Simulation summary

| formula | symmetry | case | method | remark | result |
|---|---|---|---|---|---|
| bare Ru(0001) | - | surface Ru atom (bonded to 9 Ru, and to C of the adsorbate; 0.1 Å above the adsorbate-free surface's top heavy atom; one of 2 alike) beside intact adsorbed RuCpEt(CO)2, coverage 0.99 per nm² | r²SCAN ΔSCF on r²SCAN+rVV10 geometries | its lab check passed, but had no case like this; at best metastable, as a reacted form is lower | Ru 3d5/2 BE (vs. EF, one-point calibration to experiment) 279.70 eV; Ru 3d5/2 chemical shift referenced to the substrate's own Ru 3d5/2 line -0.30 eV; initial-state contribution to the Ru 3d5/2 core-level shift relative to the substrate peak -0.27 eV; Ru 3d5/2 core-level shift from the substrate line (final-state part only) -0.03 eV |
| InGaZnO4 | P2/m | W on In's site next to a vacancy of Zn, with its cations ordered, in its lowest form at each charge | r2SCAN | the supercell may bias an open shell's anisotropy; not checked against measurements | formation energy sensitivity to equibiaxial tensile strain in the (001) plane for the defect with charge 0, ∂E_form/∂ε -1 meV/%; ∂E_form/∂ε for [100] uniaxial loading with free lateral relaxation, tensile strain positive, charge 0 -37 meV/% |
| conversion of adsorbed Cp to adsorbed CHCHCHCHCH on Mo(110) | - | - | harmonic transition-state theory on optB88-vdW//rev-vdW-DF2 | the same calculation in rev-vdW-DF2 missed its lab check on barriers | log10(kf/s⁻¹) at 200 °C 6.4; log10(kf/s⁻¹) at 300 °C 7.6; log10(kf/s⁻¹) at 400 °C 8.3; log10 of the reverse rate constant in s⁻¹ at 300 °C 2.7 |
| α-Al2O3 | R-3c | F on O's site, charge 0, spin 1/2, about C2 symmetry, nucleus: Al with 6 O at 1.86 to 1.99 Å, 3.51 Å from the atom with the most spin, mean of 2 alike | PBEsol on HSE06 geometries | this charge is never the stable one | aluminum-27 nuclear quadrupole coupling eQV_zz/h 2.02 MHz; net unpaired spin inside the atomic Voronoi polyhedron 0.005 electrons |
| α-quartz SiO2 | P3221, #154 | interstitial gold atom (Au_i), charge 0, spin 1/2, about C1 symmetry, nucleus: O with 2 Si at 1.61 to 1.62 Å, 3.1 Å from the atom with the most spin | r²SCAN on HSE06 geometries | this charge is never the stable one; in a test radical the isotropic part was over 25% off the all-electron value | isotropic hyperfine interaction with the oxygen-17 nucleus -10.2 MHz; ¹⁷O dipolar hyperfine coupling T (A∥ = a_iso + 2T) -2.09 MHz |
| ordered Si0.5Ge0.5 | F-43m, #216 | silicon recoil atom, one simulation of a primary knock-on atom with 4 bonds to germanium, 0 K cell of 144 atoms, launched with 9.95 eV roughly 3° off [-1-1-1] and 68° from head-on toward a bonded neighbor, launch line passing 2.1 Å from the germanium atom 4.1 Å ahead | r²SCAN molecular dynamics | - | PKA displacement magnitude Δr(t = 38.26 fs) 2.55 angstrom; PKA displacement magnitude Δr(t = 55.08 fs) 3.20 angstrom; PKA displacement magnitude Δr(t = 82.45 fs) 3.81 angstrom; PKA displacement magnitude Δr(t = 127.17 fs) 4.67 angstrom; PKA displacement magnitude Δr(t = 186.79 fs) 4.89 angstrom; PKA displacement magnitude Δr(t = 276.22 fs) 5.05 angstrom |
| Ga-Zn-O in the amorphous phase (Ga:Zn at. ratio 1:5) | - | Zn atom (neighbours O at 1.91, 1.94, 2.21 and 2.21 Å; nearest metal Zn at 2.81 Å; 2.09 Å from the defect) at an O vacancy (charge +1; the missing O was bonded to 4 Zn; nearest metals Zn at 2.0 Å, Zn at 2.0 Å, Zn at 2.1 Å, Zn at 2.2 Å and Zn at 2.8 Å) | LAK on r²SCAN geometries | not checked against measurements; a learned potential made the glass; it may ionize in a larger cell; the isotropic part lacks core polarization; this form is never the stable one in HSE06 | isotropic value of the ⁶⁷Zn hyperfine A tensor 93.0 MHz; principal ⁶⁷Zn HFCC (smallest in magnitude) 86.0 MHz; principal ⁶⁷Zn hyperfine coupling constant of intermediate magnitude 91.0 MHz; ⁶⁷Zn hyperfine tensor eigenvalue of greatest magnitude 103 MHz |
| the gas-phase ligand exchange MoF5 + SiH2Cl2 → MoClF4 + SiH2ClF | - | - | ωB97M-V//ωB97X-D3(BJ) | not checked against measurements | activation enthalpy at 298 K relative to the separated reactants on the doublet surface 9.1 kJ/mol |
| monoclinic Ga2O3 | - | substitutional carbon on the oxygen site (CO), oxygen site having 3 gallium neighbours, mean distance 1.87 Å, excess of spin-up over spin-down worth 1 μB at charge +1 and 0 μB at charge 0 | DD-r²SCAN | one charge is never the lowest (negative U); such values missed their lab check | vertical PL energy, conduction band electron captured by the defect at q = +1 1.23 eV; vertical electron photoionization energy of the defect in charge state 0 4.24 eV |
| gaseous SnI4 | - | name: tin tetraiodide | B2GP-PLYP-D3(BJ)//ωB97X-D3(BJ) | not checked against measurements; probably a little low, as the bonds to iodine come out too short | E(neutral) − E(anion) with both at the neutral equilibrium geometry 1.80 eV; anion VDE 2.94 eV |
| gaseous TeF5 | - | name: tellurium pentafluoride | ωB97X-D3(BJ) | - | zero-point vibrational energy (ZPVE) 0.301 eV; minimum harmonic frequency ω_min 131 cm^-1; highest vibrational frequency in the harmonic approximation 734 cm^-1 |
| cubic BN | - | substitutional hydrogen on the nitrogen site (HN), +1 charge state with 1 unpaired e⁻ | PBEsol | from a small supercell, whose images affect the defect strongly | minimum principal value of the onsite force-constant tensor Φii of the hydrogen atom 3.5 eV/Å²; H self-force constant in the principal direction of intermediate stiffness 3.8 eV/Å²; on-site force constant of H along the stiffest direction 14.8 eV/Å² |
| C | Fd-3m, #227 | diffusion of the N_C-V_C complex, path: the lowest for long-range travel, charge 0 | PBEsol | the same calculation in r2SCAN missed its lab check | volume of migration, defined as +∂Em/∂p -1.9 Å^3; rate of change of the diffusion barrier with equibiaxial tensile strain in the (001) plane, lowest value over orientations 72 meV/%; rate of change of the diffusion barrier with equibiaxial tensile strain in the (001) plane, highest value over orientations 112 meV/%; smallest signed change in migration barrier per unit tensile strain over all orientations, uniaxial stress along [110] -113 meV/%; largest (most positive) strain coefficient of the migration energy among orientations, under uniaxial tension along [110] 210 meV/% |
| otherwise H-covered Si(001)-2×1, strained by −3.0% in its plane | - | reaction Cl* + H* → HCl(g) (recombinative desorption) with one atom from each of two neighbouring top atoms that aren't dimerised (SiH-Cl and SiH-H), 2.22 nm² cell | transition-state theory on r²SCAN+rVV10 | this method missed its lab check on barriers; a lower path may exist | log k (base 10, s⁻¹), 400 °C -1.8; log k (base 10, s⁻¹), 600 °C 1.6; log k (base 10, s⁻¹), 800 °C 3.7; log k (base 10, s⁻¹), 1000 °C 5.2 |
| GaN | P63mc, #186 | interstitial Ni at the threading screw (c-type) dislocation, b = [0001], u = [0001], lowest-energy core of those found, linear defect density 1/(10.4 Å) | dielectric-dependent r²SCAN hybrid on r²SCAN geometries | the same calculation in r2SCAN missed its lab check in Si | dislocation binding energy of the defect with charge +1, positive if attractive 3.64 eV |
| Ti2CN | I41/amd, #141 | ruthenium diffusing by the vacancy mechanism, ordered-alloy cell, substitutional defect at Ti as a complex with a Ti monovacancy | HSE06 on r²SCAN geometries | not checked against measurements; a hybrid on so coarse a k-mesh is unreliable in a metal; activation energies built on it missed their lab check | migration barrier in all three dimensions 4.10 eV |
| Si-N bond-breaking reaction in wet etching of silicon nitride by aqueous HF plus H3O⁺ (cluster model Si(NHSiH3)F2-NHSiH3) | - | 1 M pre-complexed etchant, +3 explicit H2O, associative route | ωB97M-V/C-PCM//B3LYP-D4 | this method missed its lab check; the change with temperature is unreliable; ωB97M-V's Si-N barriers are far below those from measured etch rates | log10 of the Eyring rate constant per bond (s⁻¹) at 80 °C and 1 M preassociated etchant 2.8 |
| elementary step SiCl3N(CH3)2* → N(CH3)2* + SiCl3* over the Si termination of C49-TiSi2(021) indexed with a < c < b | - | - | harmonic transition-state theory on rev-vdW-DF2 | this method missed its lab check on barriers; only an estimate, as no saddle converged | log10(kf/s⁻¹) at 200 °C -4.6; log10(kf/s⁻¹) at 300 °C -1.6; log10(kf/s⁻¹) at 400 °C 0.5; 300 °C reverse rate constant per site at unit coverages, log10(k/s⁻¹) -7.9; reactive sticking coefficient at 300 °C (log10) -13.7 |
| Ta(NH3)F3 on N-terminated ε-TaN(10-11) | - | - | rev-vdW-DF2 | - | net charge of the adsorbed species by Bader analysis 0.19 e; ΔWF on adsorption, 1.12 nm² per adsorbate -0.25 eV; highest-frequency harmonic mode of the adsorbate 3439 cm^-1 |
| one added water molecule (whole or as two hydroxyls) in amorphous In-Ga-Zn oxide (In:Ga:Zn = 1:1:4) | - | at a site beside a void where it rests at charge 0 as two hydroxyls, with O bonded to Zn at 2.06 Å, Zn at 2.07 Å, Zn at 2.14 Å, and O bonded to Ga at 2.02 Å, Zn at 2.03 Å, Zn at 2.24 Å | r2SCAN | a learned potential made the glass; not checked against measurements, and a related check on crystals missed; one site in one model | energy difference ΔE (two hydroxyls minus intact molecule) -0.52 eV |
| W at the Σ5 (310)[001] symmetric tilt grain boundary in fcc Rh | - | one solute atom per 0.91 nm² | RPBE | only its sign in r2SCAN was checked against measurements | Rice-Wang change in work of separation per solute atom, solute at its most stable site on either fracture surface (negative if embrittling) -0.14 eV |
| bcc Mo(110) / one sheet of h-BN / bcc Mo(110) junction | - | from the bottom layer upward, supercells of 7:9:7 surface cells, maximum applied strain 1.3%, layer-to-layer rotations of 6° then 6° in the close-packed rows, zigzag rows for the sheet | r²SCAN+rVV10 | an idealized interface; a layer is distorted or partly rebuilt | interlayer spacing (between the h-BN and the upper Mo) 2.63 Å; shortest B-Mo distance (between the h-BN and the upper Mo) 2.50 Å; shortest N-Mo distance (between the h-BN and the upper Mo) 2.19 Å |
| gas-phase DEA reaction BCl2I + e⁻ → BClI⁻ + Cl | - | - | CCSD(T)//ωB97X-D3(BJ) | not checked against measurements | thermochemical reaction threshold ΔE(0 K) 3.19 eV |
| gaseous MoCl3(PMe3)2 | - | name: trichlorobis(trimethylphosphine)molybdenum | ωB97M-V without VV10//ωB97X-D3(BJ) | - | dipole moment 8.36 D |
| gas-phase ion-pair production with cation rearrangement (e⁻ + SiH3(NiPr2) → SiH3⁻ + NiPr2⁺ + e⁻) | - | - | PBE0-D3(BJ)//ωB97X-D3(BJ) | not checked against measurements | thermochemical reaction threshold ΔE(0 K) 7.39 eV |
| encounter complex of HfCl4 and Si(O)(OSiH3)2 on the gas-phase pathway to Hf(OSiCl(OSiH3)2)Cl3 | - | singlet; second reactant: a molecular model of a silanone, which is an Si=O; surface modeled: silica | ωB97X-D3(BJ) | - | entropy change from the isolated reactants at 298 K and 1 bar -202.1 J/(mol K); d(Hf–H) of the additional bond between the reactants 2.24 angstrom; Mayer bond index of the additional Hf–H bond joining the two reactants 0.19; d(Hf–O) of the additional bond between the reactants 2.15 angstrom; Mayer bond index of the additional Hf–O bond joining the two reactants 0.49; Σq_Hirshfeld (atoms of reactant 1) 0.09 e |
| Hf-alloyed SrTiO3 perovskite with 1 Hf on the Ti sublattice per 4 formula units | - | P1 film in (001) orientation, strained 0% along both in-plane directions | r²SCAN+rVV10 | not checked against measurements; for one orientation of the dopants | energy of the strained cell relative to the stress-free cell 2.4 meV per formula unit; mean in-plane stress (positive for tension) 1.1 GPa |
| zinc-blende CdS | - | substitutional zinc on the cadmium site (ZnCd) | r²SCAN with HSE06 band edges | - | stable dopant charge state q (the only one) 0.00 e |
| single O-for-Co substitution 1.9 Å under the mixed Co–Si termination of CoSi2(110) | - | off-site relaxation of O | r²SCAN+rVV10 on rescaled rev-vdW-DF2 geometries | the same calculation in rev-vdW-DF2 missed its lab check on pure metals; metastable, as the impurity lies over 1 eV lower away from the site | energy of substituting oxygen from gaseous H2O less H2 for cobalt, with the removed atom going to ferromagnetic solid cobalt 1.71 eV; solute segregation energy (zero at the corresponding site 3.8 Å deep, negative where this site is more stable) -0.09 eV |
| amorphous indium gallium zinc oxide with an atomic ratio of In:Ga:Zn = 1:3:2 | - | Ga atom (bonded to 4 O; 3.74 Å from the defect) at an O vacancy holding one H (charge +1; as H on metal; the missing O was bonded to 2 In and 1 Ga; nearest metals Ga at 1.8 Å, In at 2.1 Å, In at 2.2 Å, Ga at 3.1 Å and Ga at 3.2 Å) | LAK on r²SCAN geometries | such values missed their lab check; a learned potential made the glass | ⁷¹Ga quadrupole coupling constant (C_Q) 15.6 MHz |
| amorphous indium gallium zinc oxide with an atomic ratio of In:Ga:Zn = 3:1:2 | - | Ga atom (bonded to 4 O; 3.48 Å from the defect) at an O vacancy holding two H (charge +2; as one H on metal and a hydroxyl; the missing O was bonded to 1 In, 1 Ga and 2 Zn; nearest metals Zn at 1.7 Å, Ga at 2.0 Å, Zn at 2.1 Å, In at 3.0 Å and Ga at 3.4 Å) | LAK on r²SCAN geometries | such values missed their lab check; a learned potential made the glass; includes a lasting rearrangement of the glass | ⁷¹Ga quadrupole coupling constant (C_Q) 23.1 MHz |
| [VOCl2(OH)(H2O)2](aq) ⇌ [VO2Cl2]⁻(aq) + 2 H2O + H⁺(aq) | - | - | r²SCAN-D4/SMD//B3LYP-D4 with 12 explicit outer waters | the same calculation in ωB97M-V/SMD missed its lab check; the method's mean absolute error on like measurements is 2.6 log units; a species may have a lower form | ionisation constant pKa at 25 °C -1.3 |